Formula & Space group & Theory & Calculated band gap [eV] \\
\hline
monoclinic manganese indium chloride (MnInCl6) & C2, No. 5 & hybrid DFT (HSE06) & 1.48 \\